Computed values

Crystal  Space group  Case  lab value  Theory  Remark  Calculated energy gap [eV]
TiAs<sub>2</sub>  P6<sub>4</sub>22  -  -  HSE  -  0.00
Te2Se  P63mc  -  -  HSE06+D3(BJ)  -  0.64
Co<sub>4</sub>PtAl<sub>5</sub>  P4/mmm  -  -  HSE  -  0.00
Al<sub>2</sub>AsBi  R3m  -  -  HSE  -  0.38
Sr2CaPd3Si6  C2/m  -  -  HISS  -  0.00
Pb<sub>3</sub>CdTe<sub>4</sub>  Pmmm  +2% biaxial strain parallel to (001), zero out-of-plane strain  -  GGA-PBEsol  -  0.00
PbCl2  P21/m  -  PbCl2 (orthorhombic, Pnma): band gap = 4.88 eV (298 K)  AM05  -  3.34
BaRhSiO6  P312  -  -  HSE  doubtful  0.71